## orthorhombic TiSi$_2$O$_6$ (C222)
SevenNet-0 (machine-learned potential) results
E$_f$: -2.91 eV atom⁻¹

## cubic scandium phosphide ScP (Fm$\bar{3}$m), at p = 16 GPa
r2SCAN results
average DOS within approximately ±0.2 eV of the Fermi level: 0.110 states/eV per atom

## rhombohedral Ag$_6$SiMoO$_8$ (R3), +0.75% biaxial strain parallel to (10$\bar{1}$0)
PBE results
E$_{strain}$: 0.243 meV atom⁻¹
average in-plane normal stress (+ tensile, − compressive): 0.408 GPa

## tetragonal hafnium zirconium oxide HfZrO$_4$ (I$\bar{4}$m2)
PET-OMAD-S (machine-learned potential) results
ΔE relative to the C2/m ordered structure (25% unlike pairs): -0.701 meV atom⁻¹

## trigonal gallium aluminum antimonide Ga$_2$AlSb$_3$ (P3m1)
PBE+D3(BJ) results
calculated bandgap energy: 0.36 eV

## MgCo4O5 (R3m)
MACE-MPA-0 (machine-learned potential) results
Hill shear modulus: 43.36 GPa
isotropic Young's modulus in the Voigt–Reuss–Hill (VRH) scheme: 118.1 GPa
elastic tensor component C$_{11}$: 218.4 GPa
elastic tensor component C$_{12}$: 117.8 GPa
elastic tensor component C$_{13}$: 96.30 GPa
elastic tensor component C$_{33}$: 224.0 GPa

## NaAgClBr (R3m)
PBEsol results
CBM effective mass: 0.29 m_e

## cubic LuIn$_3$ intermetallic (Pm$\bar{3}$m), lattice parameters set to LaIn$_3$ values
PBEsol results
lowest zone-centre optic mode frequency (negative when imaginary): 68.35 cm-1

## Ta4NiAs (P4/mcc)
PBE results
maximum site-projected spin moment: 0.070 μ_B

## tetragonal Fe$_2$PtNi intermetallic (I4/mmm)
EAM (force field) results
volume per atom: 11.8 Å3/atom

## orthorhombic Co$_3$Ag$_3$Al$_2$ intermetallic (Fmmm)
r2SCAN results
magnetic moment: 0.55 μB/atom

## wurtzite AlP
r2SCAN results
remark: without LO-TO splitting
highest optical phonon frequency at Γ: 439 cm-1

## rhombohedral magnesium hafnium oxide MgHfO$_3$ (R32)
PBE results
remark: without LO-TO splitting
highest optical phonon frequency at Γ: 675 cm-1

## hexagonal Hf$_2$Ru$_2$AsP (P$\bar{6}$)
LDA results
lattice parameter a: 6.368 angstrom
unit-cell edge length c: 7.673 angstrom
calculated density: 12.29 g/cm3
average nearest-neighbor distance: 2.504 angstrom

## HfPtS2Te2, sheet, +3% uniaxial strain in its plane, at right angles to a shortest lattice vector, other dimensions held
optB86b-vdW results
remark: doubtful
work function φ: 4.71 eV

## trigonal SnPb$_2$Si$_3$Ge$_6$ (P31m)
PBEsol results
remark: without LO-TO splitting
highest optical phonon frequency at Γ: 338 cm-1